Computed values

At the harmonic transition-state theory on rev-vdW-DF2 level, the cleavage of Al(CH₃)₂I* into Al(CH₃)₂* and I* on Al/Cu-terminated η2-CuAl(001) (setting with b shortest and a longest) (remark: this method missed its lab check on barriers) shows a log10 of the forward rate constant in s⁻¹ at 200 °C of 8.7, a log10 of the forward rate constant in s⁻¹ at 300 °C of 9.4, a log10 of the forward rate constant in s⁻¹ at 400 °C of 10.0, a base-10 logarithm of the per-site reverse rate constant in s⁻¹ at 300 °C and unit coverages of 9.4 and a log10 of the reactive sticking probability at 300 °C of 0.0.

At the harmonic transition-state theory on rev-vdW-DF2 level, the reaction Hf(NH2)CpCl* → HfCp(NH)Cl* + H* on Hf/N-terminated HfN(100) (remark: this method missed its lab check on barriers; the barrier may be too low, as DFT didn't follow the whole path) shows a log10 of the forward rate constant in s⁻¹ at 200 °C of 4.0, a log10 of the forward rate constant in s⁻¹ at 300 °C of 5.6, a log10 of the forward rate constant in s⁻¹ at 400 °C of 6.7 and a base-10 logarithm of the per-site reverse rate constant in s⁻¹ at 300 °C and unit coverages of 1.0.

According to harmonic transition-state theory on RPBE//rev-vdW-DF2, the reaction Ir(MeCp)* + O* → Ir* + cyclo[C(CH3)CH(O)CHCHCH]* on Ir(100) (remark: the saddle is only one stage's, and another may be higher; DFT didn't follow the whole path) has a common logarithm of the rate constant of the forward reaction in s⁻¹ per site, at 200 °C and unit coverages of -21.4, a common logarithm of the rate constant of the forward reaction in s⁻¹ per site, at 300 °C and unit coverages of -15.6, a common logarithm of the rate constant of the forward reaction in s⁻¹ per site, at 400 °C and unit coverages of -11.6 and a base-10 logarithm of the per-site reverse rate constant in s⁻¹ at 300 °C and unit coverages of -1.6.

According to harmonic transition-state theory on r²SCAN+rVV10//rev-vdW-DF2, chd(ads) → cyclo[CH₂CHCHCHCHCH](ads) + H(ads) on F-precovered Rh(111) (9.9 F per nm²) (1.01 nm² cell, chd: 1,3-cyclohexadiene) (remark: the same calculation in rev-vdW-DF2 missed its lab check on clean surfaces' barriers; the slab's lower magnetic state isn't used; may be too fast, as any rise to the separated fragments isn't counted) has a log10 of the forward rate constant in s⁻¹ at 200 °C of 12.8, a log10 of the forward rate constant in s⁻¹ at 300 °C of 12.9 and a log10 of the forward rate constant in s⁻¹ at 400 °C of 13.0.